Task: estimate the HSE06 hybrid DFT result for rock-salt ClLi.
Answer: calculated smallest valence-to-conduction band separation at the same k-point 7.76 eV
Experiment gives ClLi (Fm-3m) a band gap of 9.4 eV (rock salt, mostly low-temperature values).

Q: What does RPBE give for orthorhombic LuNi (Pnma)?
A: The cell parameter a is 7.044 Å, the lattice parameter b is 4.102 Å and the c-axis length is 5.419 Å.